Computed values

When monoclinic Pu$_{2}$U$_{3}$CeN$_{6}$ [C2/m] is calculated with HSE06, the calculated band gap E$_{g}$ is 0.00 eV.
When Cs5UO6 [C2/m] is calculated with r2SCAN, the magnetic moment at the U site is 0.05 μB.
We ran r2SCAN on BiPtAlO6 [P-31c] and found that its wavelength of the reflectance dip is 490 nm and its minimum reflectance of the dip is 16 %.
When monoclinic TlRb$_{2}$Cs$_{3}$Br$_{6}$ [C2/m] is calculated with r2SCAN+rVV10, the hole effective mass along the c axis is 2.5 m0 and the effective hole mass parallel to b is 2.6 m0.
We ran r2SCAN on tetragonal Pd$_{4}$TiSr$_{2}$Sb$_{3}$ [P$\bar{4}$m2] and found that its magnitude of the Ti quadrupole coupling constant is 0.353 MHz and its highest NQR transition frequency for Ti is 0.076 MHz.
We ran r2SCAN on rhombohedral Sc$_{3}$PtNa$_{3}$O$_{8}$ [R$\bar{3}$m] and found that its CBM effective mass is 0.94 m0.
We ran r2SCAN+rVV10 on rhombohedral ordered K$_{0.625}$Na$_{0.375}$Cl [R$\bar{3}$m] and found that its E(VB) − E(VB−1) is 0.00 eV.
We ran r2SCAN+rVV10 on triclinic PdS$_{2}$Cl$_{6}$ [P$\bar{1}$] and found that its calculated smallest direct gap is 1.68 eV.
When cubic GaFe$_{4}$Hf [F$\bar{4}$3m] is calculated with r2SCAN, the net magnetization is 1.32 μ_B/atom.
When monoclinic AgPd$_{3}$Mg [C2/c] is calculated with r2SCAN, the abs. cross section per particle volume (small sphere in water, 400–700 nm) is 21 μm²/μm³ and the abs. cross section per particle volume (small sphere in water, 700–1350 nm) is 5.7 μm²/μm³.
When tetragonal Zn$_{7}$NiLa$_{2}$ [P$\bar{4}$m2] is calculated with r2SCAN, the reflectivity for light of wavelength 450 nm is 58 %, the reflectivity for light of wavelength 550 nm is 57 %, the reflectivity for light of wavelength 633 nm is 60 % and the reflectivity for light of wavelength 650 nm is 61 %.
We ran r2SCAN on tetragonal LaOF [P4/nmm] and found that its magnitude of the O quadrupole coupling constant is 0.091 MHz, its highest NQR transition frequency for O is 0.027 MHz, its EFG V$_{zz}$ (F) is -0.031 ×10²¹ V/m² and its quadrupole asymmetry parameter for fluorine is 0.03.